Simulation summary

Task: estimate the Boltzmann equation in r2SCAN result for the lead molybdenum oxide PbMo6O12 (space group #148) (temperature: 300).
Answer: average lattice thermal conductivity at 300 K (r2SCAN) 3.36 W/(m·K), κ_lat along the lowest-conductivity axis (T = 300 K, BTE, r²SCAN) 2.68 W/(m·K), highest-to-lowest directional ratio of lattice thermal conductivity κl at 300 K obtained by solving the BTE with r2SCAN force constants 1.76, average frequency-normalised phonon broadening at 300 K at the r2SCAN level 2.7 % and fraction of the phonon thermal conductivity carried by interband tunneling at 300 K (r2SCAN BTE) 9.73 %

Task: estimate the HSE06 hybrid DFT result for the sodium calcium nitride NaCaN (space group #62).
Answer: theoretical direct band gap 1.95 eV

Q: What does r2SCAN meta-GGA give for the palladium hydride Pd2H3 (space group #43)?
A: The net spin moment is 0.00 μ_B/atom.

Task: estimate the r2SCAN+U result for the (100) surface of LiNiAsO4 (space group Imma).
Answer: surface energy per unit area 1.16 J m⁻²

Q: What does r2SCAN meta-GGA give for MgBe2Ta6O11 (space group P-3m1)?
A: The net spin moment is 0.00 μ_B/atom.

Task: estimate the r2SCAN meta-GGA result for Ca5Ge2Sn2Te3 (space group #123).
Answer: net spin moment 0.00 μ_B/atom

Q: What does a model fitted to full electron-phonon transport (PBEsol, on bands fitted to HSE06's) give for SiP (space group P-3m1) (carriers: holes)?
A: The highest direction-averaged hole power factor (PF), modeled by a fit to full matrix elements is 12 μW/(cm K²).

Task: estimate the r2SCAN+rVV10 result for Be3PtTe4 (space group P42/mmc) (temperature: 300).
Answer: c-axis κ_lat at 300 K from first-principles Boltzmann transport (r²SCAN) 7.93 W/(m·K)

Task: estimate the r2SCANh result for HP-bismuth sesquioxide.
Answer: net spin moment 0.00 μ_B/atom

Q: What does derived from displacements and Berry phases for the dielectric response (r2SCAN+U) give for the cobalt tin tantalum oxide CoSnTa2O8 (space group #65)?
A: The lowest polar phonon frequency is 75 cm-1.

Task: estimate the perturbation theory (r2SCAN) result for CuGaHgTe4Zn (space group #82) (temperature: 600, bands: hse06, carriers: holes, doping: 19).
Answer: ε∞ (AMSET input) 11.1

Task: estimate the r2SCAN+U result for Cr16O23 (space group C2).
Answer: crystal density 5.15 g/cc and energy relative to competing phases 44 meV atom⁻¹